First-principles data

orthorhombic AgCu3 (Pmma) / r²SCAN / ΔHf: 0.09 eV/atom
orthorhombic CoMn2Sb (Imm2) / r²SCAN / electronic density of states at the Fermi level N(EF): 0.57 per eV per atom
monoclinic C12H11Br4NO2 (P21) / r2SCAN+rVV10 / electron effective mass along an axis tilted 6 degrees from [10−1]: 2.0 m_0 / electron effective mass along b: 2.2 m_0 / electron effective mass along an axis tilted 16 degrees from [101]: 8.1 m_0
monoclinic As3Ca2 (P2/c) / r2SCAN shifted to the HSE06 gap / n(589 nm) at 28° from the a axis: 3.49 / refractive index nb at 589 nm: 3.82 / 589 nm refractive index for polarization 12° off the c-axis: 4.06
hexagonal BiC2Hf4Te (P-6m2) / r²SCAN / D(EF) with spin-orbit interaction: 0.32 per eV per atom
tetragonal SiTe4Zn2 (P-42m) / r2SCAN+rVV10 / Bader partial charge averaged over Zn sites: 0.60 e / Bader partial charge averaged over Si sites: 0.89 e / Bader partial charge averaged over Te sites: -0.52 e
orthorhombic P2S6Ti (Fdd2) / r2SCAN shifted to the HSE06 gap / computed absorption onset relative to the band gap: 0.03 eV / direct absorption edge (α = 10 μm⁻¹): 2.46 eV / α_direct at λ = 589 nm: 0.00 per μm / limiting efficiency of a 0.5-micrometre-thick solar cell based on the direct absorption spectrum: 14.1 %
orthorhombic In3Sr2 (Fdd2) / r²SCAN / abs. cross section per particle volume (small sphere in water, 400–700 nm): 21 μm²/μm³ / abs. cross section per particle volume (small sphere in water, 700–1350 nm): 4.5 μm²/μm³
rhombohedral Cu9In2Zr (R-3m) / r²SCAN / reflectance at 450 nm: 58 % / reflectance at 550 nm: 67 % / reflectance at 633 nm: 67 % / reflectance at 650 nm: 67 %
hexagonal AgAl2Mg6 (P-62m) / r²SCAN / CIELAB lightness: 93 / CIELAB a* (+ red, − green): 0.00 / colour coordinate b*: -1 / C*ab: 1
trigonal O6OsRuSr (P312) / r²SCAN / ΔHf: -1.68 eV/atom
orthorhombic Ni3Sb2 (Ibam) / r²SCAN / N_3d(EF) of Ni in states/(eV·Ni atom): 0.41 / N_5s(EF) of Sb in states/(eV·Sb atom): 0.055 / N_5p(EF) of Sb in states/(eV·Sb atom): 0.28